LAK on r2SCAN geometries gives an O atom (bonded to 1 In and 2 Ga; 2.75 Å from the defect) at an O vacancy holding one H (charge -1; as H on metal; the missing O was bonded to 2 In and 2 Ga; nearest metals Ga at 1.8 Å, In at 2.4 Å, Ga at 2.5 Å, In at 3.1 Å and In at 3.3 Å) in a-In–Ga–Zn–O with cation ratio In:Ga:Zn = 2:3:1 (remark: such values missed their lab check; a learned potential made the glass; it may ionize in a larger cell; metals trap two of the electrons, and in HSE06 such forms are almost never as stable as charge +1) a ¹⁷O quadrupolar coupling constant C_Q of 4.04 MHz. HSE06 on r2SCAN geometries predicts that an O atom (bonded to 2 In and 2 Zn; 3.87 Å from the defect) at an O vacancy holding one H (charge +1; as H on metal; the missing O was bonded to 3 In and 2 Zn; nearest metals Zn at 1.9 Å, In at 2.1 Å, In at 2.5 Å, In at 2.7 Å and Zn at 2.7 Å) in amorphous indium-zinc oxide (1:2 In:Zn) (remark: such values missed their lab check; a learned potential made the glass) has a ¹⁷O quadrupolar coupling constant C_Q of 4.63 MHz.